Computed values

crystal  system  theory  remark  log10 of the equilibrium fractional coverage by the intact molecule, ignoring reactions (250 °C)
clean Cu(111) surface  (cyclopentadienyl)tris(dimethylamido)hafnium adsorbed on a full inhibitor layer of octylphosphonic acid (bound by OctPO3H2 → PC8H18O3* + ½ H2; 5.4 per nm²), 1.48 nm² supercell, gas pressure 10 Pa  transition-state theory on rev-vdW-DF2//r2SCAN+rVV10  not checked against measurements; with estimated vibrations  -11.2